Computed values

Crystal, System, Method, Remark, Al 2p core-electron binding energy shift (ΔCEBE) relative to the pristine lattice [eV], Initial-state contribution to the Al 2p core-level shift relative to the perfect crystal [eV], ΔEB(Al 2p) due to final-state effects (vs. the pristine host) [eV]
corundum (alumina), "interstitial O, charge 0, atom: Al with 7 O at 1.85 to 2.26 Å, 2.3 Å from the defect", r²SCAN ΔSCF, "such values missed their lab check, which had only other elements", 0.19, 0.21, -0.02